Simulation summary

Within r2SCAN on r2SCAN+rVV10 geometries, a C atom (bonded to O and Mo; one of 5 alike) of intact adsorbed Mo(CO)6 on hydroxylated m-HfO2(-111) with terminal and bridging OH coverages of 2.3 and 2.3 nm⁻² (coverage 0.76 per nm²) (remark: a bond of the surface opens) is found to have a C Bader charge (ground state) of 0.79 e, a final-state partial charge on C from Bader analysis, including the charge of the core hole of 0.22 e, a Bader electrons gained by the adsorbate upon core-hole creation (overestimates the charge transfer) of 0.18 and a range of initial-state C 1s core-level shifts among like atoms (max − min) of 0.53 eV.

Within r2SCAN, an In atom (bonded to 6 O at 2.10 to 2.50 Å) in amorphous In-Ga-Zn oxide (In:Ga:Zn = 2:2:1) (defect-free, quenched sample 8) (remark: such values missed their lab check, which had only other elements; a learned potential made the glass) is found to have an indium-115 quadrupolar coupling C_Q of 186 MHz and an electric-field-gradient (EFG) asymmetry η of 0.50.

An O atom (bonded to 1 In, 1 Ga and 1 Zn; 3.01 Å from the defect) at an O vacancy (charge 0; the missing O was bonded to 2 Ga and 1 Zn; nearest metals Ga at 1.5 Å, Ga at 1.6 Å, Zn at 2.1 Å, Zn at 3.4 Å and Ga at 3.5 Å) in amorphous In-Ga-Zn oxide (In:Ga:Zn = 1:2:1) was studied in r2SCAN (remark: such values missed their lab check; a learned potential made the glass), where its electric quadrupole coupling constant C_Q of the O-17 nucleus equals -3.99 MHz and its electric-field-gradient (EFG) asymmetry η equals 0.87.

Within HSE06, As on N's site in β-Si3N4 (space group P63/m) (on the N site with 3 Si neighbours at a mean 1.74 Å, net spin 1 μB at charge -3 and 0 μB at charge -4) (remark: it has rearranged away from the named sites; one charge is never the lowest (negative U); an unsure charge correction; such values missed their lab check) is found to have an E_rel (q = -3, from the q = -4 geometry) of 0.94 eV, a Huang–Rhys factor S for relaxation in charge state -3 from the geometry of charge state -4 of 35, an effective phonon frequency ħΩ for charge state -3 in the -3/-4 configuration coordinate diagram of 22 meV, an E_rel (q = -4, from the q = -3 geometry) of 0.97 eV, a Huang–Rhys factor S for relaxation in charge state -4 from the geometry of charge state -3 of 31 and an effective phonon frequency ħΩ for charge state -4 in the -3/-4 configuration coordinate diagram of 26 meV.

lone gold atom on a free-standing one-layer 1T-HfS2 membrane with two S vacancies, one in each face and as near each other as possible was studied in HSE06+rVV10 on r2SCAN+rVV10 geometries (remark: the same calculation in r2SCAN+rVV10 missed its lab check), where its E_b at the lowest-energy site, relative to the free atom (positive = bound) equals 4.30 eV, its relative energy of the permeation transition state (reference: isolated atom) equals -2.91 eV, its energy at the most stable site relative to an adatom on the pristine sheet equals -3.30 eV and its transition-state energy for passing through the sheet, relative to an adatom on the pristine sheet equals -1.91 eV.

Within HSE06 on r2SCAN geometries, a Zn atom (bonded to 3 O; 3.61 Å from the defect) at an O vacancy (charge +2; the missing O was bonded to 2 In and 2 Zn; nearest metals In at 2.0 Å, Zn at 2.4 Å, In at 2.7 Å, Zn at 2.8 Å and In at 3.4 Å) in a-In–Ga–Zn–O with cation ratio In:Ga:Zn = 4:1:1 (remark: such values missed their lab check; a learned potential made the glass; includes a lasting rearrangement of the glass) is found to have a C_Q(⁶⁷Zn) of 56.3 MHz.

Within HSE06, P on Si's site next to interstitial H in Si2N2O (space group Cmc21) (charge +1, spin 1/2, about C1 symmetry, nucleus: N with 3 Si at 1.72 to 1.73 Å, 2.52 Å from the atom with the most spin) (remark: this charge is never the stable one) is found to have an isotropic hyperfine parameter A_iso of ¹⁴N of 5.95 MHz, a dipolar hyperfine coupling T of ¹⁴N (A∥ = A_iso + 2T) of 2.03 MHz, a quadrupolar coupling constant C_Q for nitrogen-14 of -2.21 MHz, an EFG asymmetry (V_xx − V_yy)/V_zz of 0.07, a local spin population from Voronoi analysis of 0.032 electrons and a s contribution to the site's PAW-sphere spin magnetisation of 0.002 electrons.

A Si atom (bonded to 1 O at 1.64 Å and 3 Si at 2.32 to 2.34 Å; 2.4 Å into the Si from the interface) in a stack of SiO2 on Si(001) (model 3) was studied in HSE06 (remark: one small model of the interface), where its Si IAO charge (ground state) equals 0.47 e.

Diffusion of the As(Si)-V(Si) complex in orthorhombic NiSi (space group Pnma) (path: the lowest for long-range travel along one line) was studied in PBEsol (remark: not checked against measurements), where its lowest eigenvalue of the saddle-point elastic dipole tensor relative to the orientation-averaged ground state (positive for lattice expansion) equals 1.4 eV, its intermediate principal component of the activation elastic dipole, saddle point minus orientation-averaged ground state (positive if it expands the crystal) equals 5.5 eV and its largest principal value of the saddle-point elastic dipole tensor relative to the orientationally averaged ground-state dipole tensor (positive for lattice expansion) equals 9.8 eV.

Dicobalt hexacarbonyl tert-butylacetylene adsorbed on amorphous SiO2 with 4.1 OH per nm² (1.45 nm² cell) was studied in rev-vdW-DF2//r2SCAN+rVV10 (remark: not checked against measurements; one patch of a glass that a learned potential made; the slab has a lower form), where its molecular E_ads, negative for exothermic adsorption equals -0.89 eV.

the anation of [Cr(H2O)6]³⁺ by C2H3O2⁻ in aqueous medium to yield [Cr(C2H3O2)(H2O)5]²⁺ and H2O (ligand, in any protonation state: acetate) was studied in r2SCAN-D4/SMD//B3LYP-D4 with 12 explicit outer waters (remark: the same calculation in ωB97M-V/SMD missed its lab check; the method's mean absolute error on like measurements is 1.9 log units), where its log10 of the stability constant at 25 °C equals 5.2.

The reaction [C2H3O2]* + Ru(PhEt)(Et-chd) → [C2H3O2]Ru(PhEt)* + Et-chd (Ru(PhEt)(Et-chd) = (1-ethyl-1,4-cyclohexadiene)(ethylbenzene)ruthenium) at a full inhibitor layer of acetic acid (bound by AcOH → C2H3O2* + ½ H2; 5.6 per nm²) on bare TiN(100) (1.78 nm² cell, gas at 10 Pa) was studied in transition-state theory on r2SCAN+rVV10 (remark: not checked against measurements; from a constrained structure, not a true saddle; its electronic state is in doubt; the final products' energy is unknown; with estimated vibrations), where its log10(r_net / s⁻¹) per site at 150 °C, competing reactions neglected equals -56.6, its log10(r_net / s⁻¹) per site at 250 °C, competing reactions neglected equals -46.0 and its log10(r_net / s⁻¹) per site at 350 °C, competing reactions neglected equals -38.8.

Within HSE06, defect complex of an oxygen vacancy and an added nitrogen atom near the a-SiO2/a-InGaZnO4 heterointerface (1.2 Å into the amorphous InGaZnO4 from interface 2) (remark: one site in one model; shallow levels aren't counted; includes a wider rearrangement of the stack; a charge that is stable in HSE06 wasn't tried in r2SCAN) is found to have a q(E_F = E_VBM), a-InGaZnO4 of 2 e and an equilibrium charge state at E_F = E_C in a-InGaZnO4 of -1 e.

Ti_Si at the (211) twin boundary in C11b WSi2 (one solute atom per 0.85 nm²) was studied in RPBE (remark: not checked against measurements), where its Rice-Wang ΔW_sep per solute, most favorable free-surface site on either side of the fracture (< 0 embrittling) equals 0.86 eV.

the reaction HCO* → CO* + H* on Si-terminated Mo3Si(110) was studied in r2SCAN+rVV10//rev-vdW-DF2 (remark: not checked against measurements), where its reaction energy with each species adsorbed separately equals -0.59 eV.

Within PBEsol on r2SCAN+rVV10 geometries, Si_Hf–V_O complex at the 180° (010) domain wall in orthorhombic Pca2_1 HfO2 (with the tetragonal pattern reversed and the polar layers in register, which is locally Pbca, charge 0, defect at (0, 0, 0) and (0.25, -0.25, -0.25) of the non-polar parent's cell, 3-fold O site, one defect per 53 Å² of wall, wall moving with oxygen crossing the cation plane) (remark: not checked against measurements; the defect partly reverses its neighbours; a lower path may be missing) is found to have a migration barrier for the domain-wall step through the defect, easier direction of 0.393 eV, an energy barrier for the domain wall to step through the defect in the harder direction of 0.953 eV, an overall energy barrier for the domain wall to pass the defect, easier direction of 1.329 eV and an E_a for domain-wall motion past the defect (overall, hard direction) of 1.466 eV.

gaseous TiF2(NMe2)2 (name: bis(dimethylamido)difluorotitanium) was studied in ωB97X-D3(BJ), where its angle between two Ti–N bonds equals 106 °.

Within PBEsol ΔSCF on r2SCAN+rVV10 geometries, an F atom (in F5W; bonded to W) of the adsorbed product of the step N-H* + WF6 → N-WF5* + HF on (10-10) surface of AlN with one NH2 group bound to each outermost aluminum atom and one hydrogen atom to each outermost nitrogen atom (coverage 1.08 per nm²) (remark: not checked against measurements; the product may have lower forms) is found to have a F 1s binding energy shift relative to F bonded to W in gas-phase WF6 of -5.99 eV.

Within RPBE, the jump of one solute Rh atom into a neighboring Mo vacancy in Mo (space group Im-3m) (2.73 Å jump with fractional vector 0.5, 0.5, 0.5) (remark: not checked against measurements) is found to have a migration barrier of 0.79 eV.

wurtzite ZnO with Na on 25% of the cation sites and Ga on 25% of the cation sites (stress-free, one quasi-random Zn24Na12Ga12O48 cell, single domain) was studied in r2SCAN+rVV10 (remark: this method missed its lab check; the gap is narrow, which makes responses unsure), where its d33 piezoelectric coefficient equals 17.4 pm/V, its d31 piezoelectric coefficient equals -8.3 pm/V, its d15 piezoelectric coefficient equals -13.8 pm/V and its film piezoelectric modulus d33,f under substrate clamping, along c equals 8.14 pm/V.

The band of the Al-F stretch of F bonded to Al (mixed with the motion of the slab's own bonds; 7 modes per cell) on fluorinated α-Al2O3(0001), with 5.1 terminal F and 5.1 bridging F per nm² (1.4 nm² cell) was studied in rev-vdW-DF2, where its mean internuclear distance r of the bonds taking part in the stretch equals 1.643 angstrom.

Within r2SCAN+rVV10, w-ZnO with 50% Mg on the cation sublattice, ordered as complete columns parallel to c (stress-free, Zn24Mg24O48 cell, uniform polarization reversal through the layered hexagonal structure) (remark: this method missed its lab check; real films switch at far lower fields) is found to have an intrinsic coercive field for forward switching, from the steepest slope of the energy path of 10.5 MV/cm and an E_c (intrinsic, max. path slope, backward) of 10.5 MV/cm.

Within ωB97M-V//PBE0-D3(BJ), the gas-phase reaction GaMe2(vinyl) → GaMe2 + vinyl (remark: not checked against measurements) is found to have a bond strength as the dissociation enthalpy at T = 298 K of 353.7 kJ/mol, a Gibbs free energy of reaction at 298 K and 1 bar of 304 kJ/mol, a Gibbs free energy of reaction at 500 K and 1 bar of 269 kJ/mol and a Gibbs free energy of reaction at 700 K and 1 bar of 234 kJ/mol.

gaseous MoO(Me-amd) (name: (N,N'-dimethylacetamidinato)oxomolybdenum) was studied in binary-encounter-Bethe (BEB) theory on Hartree-Fock orbitals with an ωB97M-V threshold (remark: not checked against measurements; Hartree-Fock's electronic state may differ from DFT's), where its total electron impact ionisation cross-section at 50 eV equals 17.8 Å², its total electron impact ionisation cross-section at 70 eV equals 19.2 Å², its total electron impact ionisation cross-section at 100 eV equals 19.0 Å², its total electron impact ionisation cross-section at 200 eV equals 15.5 Å², its total electron impact ionisation cross-section at 500 eV equals 9.33 Å² and its total electron impact ionisation cross-section at 1000 eV equals 5.71 Å².